Computed values

HSE06 run on interstitial hydrogen near the interface between amorphous HfO2 and the underlying amorphous In2O3, 3.2 Å from interface 1 in a-In2O3, bonded to 1 O for q = +1 and to 1 In for q = -1 (remark: one site in one model; a metastable level; includes a wider rearrangement of the stack; not converged with the cell's size; this method missed its lab check) finished: transition level above valence band of amorphous In2O3 (0/-1) = 0.56 eV, transition level below conduction band of amorphous In2O3 (0/-1) = 1.48 eV, transition level above valence band of amorphous HfO2 (0/-1) = 0.80 eV, transition level below conduction band of amorphous HfO2 (0/-1) = 4.75 eV